DFT results

Compound, Symmetry, Functional, Mass density [g/cc], Formation energy ΔEcp relative to the most competing phases [meV/atom], Cohesive energy [eV atom⁻¹], experiment
monoclinic F3SSbSn, #6, DFT-r2SCAN, 4.19, 93, 3.65, -
K2PtI6, I4/m, r2SCAN+rVV10, 5.16, -31, 2.73, "K2PtI6 (cubic, Fm-3m): density 5.18 g/cm³ (printed as specific gravity)"
monoclinic As3Lu2O12Rb3, #15, DFT-r2SCAN, 5.53, 31, 4.97, -
orthorhombic Rb2Te3, #62, r2SCAN+rVV10, 4.60, -22, 2.71, -
Ti2WS8, Pm, r2SCAN+rVV10, 4.24, 29, 4.96, -
orthorhombic BaCuS2ScSe, #63, DFT-r2SCAN, 4.76, 27, 4.88, -
rhombohedral BKO2, #167, r2SCAN+rVV10, 2.47, -44, 5.73, density 2.3 g/cm³ (298 K)
rhombohedral AlH6LiRb2, #166, r2SCAN+rVV10, 2.66, -22, 2.48, -